Computed values

Within DFT-PBEsol, Mn diffusion along the bcc Mo Σ3[1-10](112) STGB (remark: the same calculation in r2SCAN missed its lab check) is found to have a Mn–V pair migration energy along [1-10] (Mo sites) of 1.18 eV, a Mn–V pair migration energy along [11-1] (Mo sites) of 1.29 eV, a migration energy of the Mn interstitial or interstitialcy along [1-10] of 1.04 eV and a migration energy of the Mn interstitial or interstitialcy along [11-1] of 1.26 eV.